Computed values

| Formula | Symmetry | Theory | Result | expt. |
|---|---|---|---|---|
| La2Pt2O7 | Fd-3m, #227 | r²SCAN | principal component of the electric field gradient at the lanthanum site -16.1 ×10²¹ V/m²; (Vxx − Vyy)/Vzz at the La site 0.00; La quadrupolar coupling constant CQ (absolute value) 80.2 MHz; max. NQR freq. (La) 17.2 MHz | - |
| C14H9Cl2NO | P21, #4 | r²SCAN+rVV10 shifted to the HSE06 gap | RI at 589 nm (vibration direction 30° from a) 1.78; nb(589 nm) 1.85; refractive index n for 589 nm light polarised at 45° to the c axis 1.96 | - |
| TaCoGe | F-43m | r²SCAN | Pugh's ductility index (B/G) 1.79; longitudinal speed of sound 5.61 km/s; transverse speed of sound 3.17 km/s; mean sound velocity vm 3.53 km/s; ΘD 425 K; theoretical minimum κL 1.1 W/mK | - |
| Ba5P2OSe | Cmc21, #36 | r²SCAN+rVV10 | electron density-of-states effective mass 0.45 m_0; effective density of states in the conduction band at 300 K 7.6e+18 cm⁻³; energy separation between the two lowest conduction bands 0.71 eV; hole mass 0.75 m_0; m*_DOS,h 0.86 m_0; valence band effective density of states Nv at 300 K 2e+19 cm⁻³ | - |
| Ni3Cu | P4/mmm | r²SCAN | maximum spin moment within an atomic sphere 0.82 Bohr magnetons | - |
| Ba3Fe2InO9 | P-3m1, #164 | r²SCAN+U | Fe–O nearest-neighbor distance 1.90 angstrom; In–O nearest-neighbor distance 2.14 angstrom; Ba–O nearest-neighbor distance 2.82 angstrom | - |
| dimanganese trioxide (Mn2O3) | C2/c, #15 | r²SCAN+U | band gap pressure coefficient -17.1 meV/GPa; computed bandgap volume deformation potential αV 2.67 eV; computed volume deformation potential of the minimum direct band gap 2.71 eV; logarithmic volume derivative of the magnetic moment 0.23; bulk modulus under hydrostatic loading 156 GPa | Mn2O3 (phase not stated): bulk modulus 169.1 GPa |
| 1T-TiSeS | - | HSE | computed energy band gap 0.18 eV | - |
| Y2ScAuO | P4/mmm, #123 | r²SCAN | stiffness matrix element C11 189 GPa; stiffness matrix element C12 37.8 GPa; stiffness matrix element C13 77.4 GPa; stiffness matrix element C33 186 GPa; stiffness matrix element C44 54.7 GPa; stiffness matrix element C66 58.4 GPa | - |
| Ba2CaPt4Bi3 | P-4m2 | r²SCAN+rVV10 | E_form -0.76 eV per atom | - |
| MnRuRhSn | F-43m, #216 | r²SCAN | unscreened Drude plasma energy 3.95 eV; lowest plasmon energy ħω_pl 18.09 eV; percentage of solar radiation absorbed by an opaque slab 49 %; visible transmittance T_vis at a film thickness of 10 nm 24 %; average interband ε₂ between 800 and 2500 nm 21 | - |
| WPd9Zn2 | P4/mmm, #123 | r²SCAN | 5d orbital population per W atom (occupied states) 4.7; mean energy of the filled tungsten 5d states measured from the Fermi level -3.52 eV; 4d orbital population per Pd atom (occupied states) 9.3; mean energy of the filled palladium 4d states measured from the Fermi level -2.90 eV; 3d orbital population per Zn atom (occupied states) 10; mean energy of the filled zinc 3d states measured from the Fermi level -6.87 eV | - |
| Zr2Ni3Sn2 | R3m, #160 | r²SCAN | real dielectric function ε1(633 nm) 11; optical dielectric constant (imaginary part, 633 nm) 17 | - |
| MgHfAu2 | Fm-3m | r²SCAN | compression modulus 135 GPa | - |
| ordered MgTe0.5Se0.5 | I-42d, #122 | r²SCAN+rVV10 | electron effective mass m* 0.21 m_0 | - |
| antimony selenide bromide (SbSeBr) | Pnma, #62 | r²SCAN+rVV10 | barycentre of the filled part of the Br 4p band referenced to the valence band edge Ev -2.13 eV | - |